Calculated properties

Calculations on an isolated pair of neutral Li and S atoms (lowest electronic state found, head-on collision, by centre-of-mass energy) with scalar-relativistic r²SCAN (remark: not checked against measurements) yield an apsis of the collision at 1000 eV of 0.2217 angstrom and an apsis of the collision at 3000 eV of 0.1157 angstrom. Calculations on the Fe–As pair (neutral atoms, isolated) (lowest state found, impact parameter b = 0, vs. Ecm) with scalar-relativistic CCSD(T) (remark: not checked against measurements; less sure, as one determinant describes the pair poorly) yield an apsis of the collision at 100 eV of 1.006 angstrom. Calculations on the Ni–Lu pair (neutral atoms, isolated) (lowest state found, impact parameter b = 0, vs. Ecm) with scalar-relativistic r²SCAN (remark: not checked against measurements) yield an apsis of the collision at 1000 eV of 0.638 angstrom and an apsis of the collision at 3000 eV of 0.4649 angstrom. Calculations on the Sn–Re pair (neutral atoms, isolated) (lowest state found, impact parameter b = 0, vs. Ecm) with scalar-relativistic PBE0 (remark: not checked against measurements) yield an apsis of the collision at 300 eV of 0.990 angstrom, an apsis of the collision at 1000 eV of 0.744 angstrom and an apsis of the collision at 3000 eV of 0.549 angstrom.